Computed values

HISS predicts that a-Al2O3/a-SiO2 interface with a nearby oxygen vacancy (5.2 Å into the amorphous Al2O3 from interface 1) (remark: one site in one model; a metastable level in HSE06; a nearby site is lower; a lower state of another sort isn't counted; includes a wider rearrangement of the stack; a lower structure may be missing; the same calculation in HSE06 missed its lab check) has a (+2/+1) charge transition level above the VBM of amorphous Al2O3 of 5.47 eV.